First-principles data

RPBE on r²SCAN geometries predicts that rhodium impurity atoms dissolved in MoSi₂ (molybdenum disilicide) (I4/mmm, no. 139) (Δμi ≤ 0 and vacancy E_f ≥ 0 as the only bounds on the rich limits, no limits from other compounds) (remark: not checked against measurements; may not be converged with the cell's size; this route is in doubt) has an equilibrium activation energy of diffusion as an interstitial, from its most stable site (Mo-rich) of 5.43 eV and an equilibrium activation energy of diffusion as an interstitial, from its most stable site (Si-rich) of 6.81 eV. optB86b-vdW on r²SCAN geometries predicts that palladium impurity atoms dissolved in CoSi₂ (cobalt disilicide) (Fm3̄m, no. 225) (Δμi ≤ 0 and vacancy E_f ≥ 0 as the only bounds on the rich limits, no limits from other compounds) (remark: not checked against measurements; this route is in doubt) has an equilibrium activation energy of diffusion as an interstitial, from its most stable site (Co-rich) of 2.66 eV and an equilibrium activation energy of diffusion as an interstitial, from its most stable site (Si-rich) of 3.33 eV.